Calculated properties

hybrid DFT (HSE06) gives Co2Cu3 in R-3m a theoretical energy gap of 0.0 eV.
HSE03 gives CaLaRu4Ge4 in #123 a theoretical energy gap of 0.0 eV.
CAM-B3LYP gives ordered Cu2Zn0.5Cd0.5GeSSe3 in #8 (at 1.5 GPa) a theoretical energy gap of 3.8 eV.
hybrid DFT (HSE06) predicts that LiGa6Al in P4/mmm (at 10 GPa) has a theoretical energy gap of 0.0 eV.
DFT (LDA) predicts that kesterite Cu2ZnGeS4 in I-4 (-2% uniaxial strain along [110]) has a theoretical energy gap of 0.7 eV. In experiments on unstrained Cu2ZnGeS4 (kesterite, I-4), the band gap is 1.85 eV (direct).
BLYP predicts that TaMn2P2 in #139 (on the lattice of ZrMn2P2) has a theoretical energy gap of 0.0 eV.
hybrid DFT (HSE06) gives ZrPo in #194 (+0.5% uniaxial strain along [1-100]) a theoretical energy gap of 0.0 eV.
GW (G0W0@HSE06) predicts that ordered PbSr0.5Ca0.5Se2 in #10 has a theoretical energy gap of 2.3 eV.
optB86b-vdW gives Y3CoC4 in #12 (on the lattice of Ca3CoC4) a theoretical energy gap of 0.0 eV.
PBEsol+D3(BJ) predicts that SrZn4Ge3 in #123 has a theoretical energy gap of 0.0 eV.
TPSS predicts that Pb2Se3 in #167 (+1% biaxial strain in the (0001) plane) has a theoretical energy gap of 0.0 eV.
hybrid DFT (HSE06) gives AuCuS in #63 (on the lattice of AgCuS) a theoretical energy gap of 0.6 eV.
HSE06+D3(BJ) predicts that C6H16O14 in #2 (-1% biaxial strain in the (001) plane) has a theoretical energy gap of 6.7 eV.
PBEsol+DMFT gives Ba3V2O3S4 in P63 a theoretical energy gap of 0.0 eV.
DFT (r2SCAN) predicts that Ag2CoSiTe4 in #82 (remark: not the ground state) has a theoretical energy gap of 0.4 eV.
r2SCAN+D4 gives BeCd3SeTe3 in #8 a theoretical energy gap of 1.3 eV.
DD-r2SCANH predicts that GeSn2Zn3O6 in #99 (at 2 GPa) has a theoretical energy gap of 2.5 eV.
DFT (r2SCAN) gives Zn6STe5 in #156 (-1.5% biaxial strain in the (10-10) plane) a theoretical energy gap of 1.0 eV.
DD-r2SCANH predicts that C2H6Br5SeTa in Cmc21 (+1.6% biaxial strain in the (100) plane) has a theoretical energy gap of 4.1 eV.
DFT-PBEsol gives NiZnCl6 in #148 a theoretical energy gap of 0.3 eV.
r2SCAN+rVV10 predicts that A15 Cr3Pt in #223 (at 10 GPa) has a theoretical energy gap of 0.0 eV.
revTPSS predicts that HfNb2WC3 in R3m (at 6 GPa) has a theoretical energy gap of 0.0 eV.
vdW-DF-cx gives Ti3NbC2N2 in #160 a theoretical energy gap of 0.0 eV.
mBEEF predicts that SrAg2S2 in #141 has a theoretical energy gap of 2.7 eV.
HSE06+D3(BJ) predicts that C12H12N2Te2 in #2 (at 8 GPa) has a theoretical energy gap of 1.6 eV.
HSE06+D3 predicts that C7H9NO2S in #1 (at 2 GPa) has a theoretical energy gap of 5.0 eV.
HSEsol gives Ti2Ag3 in I4/mmm (at 15 GPa) a theoretical energy gap of 0.0 eV.
hybrid DFT (HSE06) gives MgPtGa in #187 a theoretical energy gap of 0.0 eV.
revTPSS gives Cd2SnSe3 in P-3m1 a theoretical energy gap of 0.0 eV.
hybrid DFT (HSE06) predicts that Hf6TlGaN in #216 has a theoretical energy gap of 0.0 eV.
HSE06+D3(BJ) predicts that C48H26N20 in #2 (at 1.5 GPa) (remark: doubtful: the gap is so narrow that the bands may be crossed or inverted) has a theoretical energy gap of 0.1 eV.
PBEsol+DMFT predicts that Fe8GaC4 in #87 has a theoretical energy gap of 0.0 eV.